Calculated properties

- α-quartz SiO2(10-10) with 7.6 vicinal silanols per nm², band of the antisymmetric Si-O stretch of O bonded to two Si (one mode per cell) at the reacting site after the step O-H* + SiMe3(NMe2) → O-SiMe3* + HNMe2, 1.3 nm² cell: r²SCAN+rVV10 (remark: such values missed their lab check in r2SCAN+rVV10; the product may have lower forms) harmonic wavenumber 1016 cm-1, harmonic wavenumber with D in place of H 1019 cm-1